DFT results

When ZrO2 in the tetragonal P42/nmc structure with Mg replacing 6.25% of the cations, charge-balanced by vacancies on 3.12% of the O sites (clamped to the polar phase's (111) plane at 0% biaxial strain, in its own lowest orientation, one quasi-random Zr30Mg2O62 cell) is calculated with DFT-PBEsol (remark: the same calculation in r2SCAN+rVV10 missed its lab check), the mean strain-clamped static permittivity, electronic plus ionic is 41.0, the static ε^S33 in the film frame, fourfold axis at ~55° to the film normal is 40.7, the ε_min^S (static, smallest principal value) is 22.0, the ε2^S (static, ε1^S ≤ ε2^S ≤ ε3^S, principal values) is 46.6 and the largest principal static dielectric constant at fixed strain is 54.4.

We ran DFT-HSE06 on vacancy-compensated Gd-doped ZrO2 (monoclinic, P21/c) with 18.8% Gd on cation sites and 4.69% vacancies on O sites (stress-free, one quasi-random Zr26Gd6O61 cell) and found that its mean strain-clamped static permittivity, electronic plus ionic is 18.9, its ε_min^S (static, smallest principal value) is 16.8, its ε2^S (static, ε1^S ≤ ε2^S ≤ ε3^S, principal values) is 19.5 and its largest principal static dielectric constant at fixed strain is 20.5.

When silicon-doped tetragonal HfO2 (P42/nmc) with 6.25% of cation sites taken by Si and 1.56% of O sites empty without charge compensation (stress-free, one quasi-random Hf30Si2O63 cell) is calculated with DFT-HSE06 (remark: the same calculation in r2SCAN+rVV10 missed its lab check; the tetragonal cell is distorted, and is tetragonal only on average), the mean strain-clamped static permittivity, electronic plus ionic is 46.3, the ε_min^S (static, smallest principal value) is 19.3, the ε2^S (static, ε1^S ≤ ε2^S ≤ ε3^S, principal values) is 36.4 and the largest principal static dielectric constant at fixed strain is 83.0.

When t-phase ZrO2 (space group P42/nmc) with 6.25 cation% La and 3.12 cation% W (stress-free, one quasi-random Zr29La2WO64 cell) is calculated with DFT-r2SCAN (remark: the same calculation in r2SCAN+rVV10 missed its lab check), the mean strain-clamped static permittivity, electronic plus ionic is 46.1, the ε_min^S (static, smallest principal value) is 20.8, the ε2^S (static, ε1^S ≤ ε2^S ≤ ε3^S, principal values) is 57.9 and the largest principal static dielectric constant at fixed strain is 59.4.

When monoclinic (P21/c) Hf0.5Zr0.5O2 with S on 6.25% of the anion sites (stress-free, one quasi-random Hf16Zr16O60S4 cell) is calculated with DFT-HSE06, the mean strain-clamped static permittivity, electronic plus ionic is 20.5, the ε_min^S (static, smallest principal value) is 17.6, the ε2^S (static, ε1^S ≤ ε2^S ≤ ε3^S, principal values) is 21.0 and the largest principal static dielectric constant at fixed strain is 22.8.

We ran DFT-HSE06 on monoclinic P21/c HfO2 doped with 12.5% Te on the cation sites (stress-free, one quasi-random Hf28Te4O64 cell) and found that its mean strain-clamped static permittivity, electronic plus ionic is 21.0, its ε_min^S (static, smallest principal value) is 17.3, its ε2^S (static, ε1^S ≤ ε2^S ≤ ε3^S, principal values) is 21.2 and its largest principal static dielectric constant at fixed strain is 24.7.

We ran DFT-PBEsol on vacancy-compensated Ba-doped HfO2 (monoclinic, P21/c) with 3.12% Ba on cation sites and 1.56% vacancies on O sites (clamped to the polar phase's (111) plane at +2% biaxial strain, in its own lowest orientation, one quasi-random Hf31BaO63 cell) (remark: not checked against measurements) and found that its mean strain-clamped static permittivity, electronic plus ionic is 19.4, its zero-frequency out-of-plane permittivity, strain-clamped, with long axis roughly 55° and twofold axis roughly 55° from the film normal and the normal in the obtuse monoclinic angle is 20.6, its average high-frequency dielectric constant ε∞ is 5.09, its ε_min^S (static, smallest principal value) is 16.1, its ε2^S (static, ε1^S ≤ ε2^S ≤ ε3^S, principal values) is 20.9 and its largest principal static dielectric constant at fixed strain is 21.3.

We ran DFT-PBEsol on vacancy-compensated Sr-doped HfO2 (monoclinic, P21/c) with 3.12% Sr on cation sites and 1.56% vacancies on O sites (clamped to the polar phase's (001) plane at +1% biaxial strain, in its own lowest orientation, one quasi-random Hf31SrO63 cell) (remark: not checked against measurements) and found that its mean strain-clamped static permittivity, electronic plus ionic is 19.0, its static εzz at fixed strain, z along the film normal, the long axis along z and the twofold axis normal to z is 16.0, its average high-frequency dielectric constant ε∞ is 4.92, its ε_min^S (static, smallest principal value) is 15.7, its ε2^S (static, ε1^S ≤ ε2^S ≤ ε3^S, principal values) is 20.6 and its largest principal static dielectric constant at fixed strain is 20.9.

When t-phase ZrO2 (space group P42/nmc) with 3.12 cation% Gd and 3.12 cation% Ta (stress-free, one quasi-random Zr30GdTaO64 cell) is calculated with r2SCAN+rVV10 (remark: this method missed its lab check; functionals disagree widely), the mean strain-clamped static permittivity, electronic plus ionic is 57.7, the ε_min^S (static, smallest principal value) is 19.5, the ε2^S (static, ε1^S ≤ ε2^S ≤ ε3^S, principal values) is 70.9 and the largest principal static dielectric constant at fixed strain is 82.6.

We ran DFT-PBEsol on monoclinic (P21/c) HfO2 with Sc on 6.25% of the cation sites and compensating vacancies on 1.56% of the O sites (clamped to the polar phase's (001) plane at 0% biaxial strain, in its own lowest orientation, one quasi-random Hf30Sc2O63 cell) (remark: not checked against measurements) and found that its mean strain-clamped static permittivity, electronic plus ionic is 18.0, its static εzz at fixed strain, z along the film normal, the long axis along z and the twofold axis normal to z is 15.4, its average high-frequency dielectric constant ε∞ is 4.94, its ε_min^S (static, smallest principal value) is 15.0, its ε2^S (static, ε1^S ≤ ε2^S ≤ ε3^S, principal values) is 19.2 and its largest principal static dielectric constant at fixed strain is 19.8.

We ran DFT-PBEsol on nitrogen-doped polar orthorhombic ZrO2 (space group Pca2_1), N on 3.12% of anion sites, compensating V_O on 1.56% of O sites ((111) film at +2% biaxial strain, Zr32O61N2 cell) (remark: not checked against measurements) and found that its mean strain-clamped static permittivity, electronic plus ionic is 28.9, its ε⊥ (static, normal to the film plane, fixed strain) is 28.3, its average high-frequency dielectric constant ε∞ is 5.61, its εaa(0) at fixed strain, a being the long axis is 24.0, its b-axis static k value at fixed strain is 31.0 and its εcc(0) at fixed strain, c being the polar axis is 31.7.

We ran DFT-PBEsol on rutile-phase TiO2 ((100) film clamped to the lattice of RuO2, space group Pnn2, the ideal rutile cell's axes, single domain at 0 K and fixed strain) (remark: the same calculation in r2SCAN+rVV10 missed its lab check; the cell is polar, so this may be a frozen ferroelectric's response; undoped rutile TiO2 comes out much too soft) and found that its directionally averaged static relative permittivity εr is 84.8, its through-thickness static relative permittivity is 103, its static dielectric tensor component εaa is 103, its total (electronic + ionic) dielectric constant along b is 88.9 and its total (ionic + electronic) dielectric constant in the c direction is 62.1.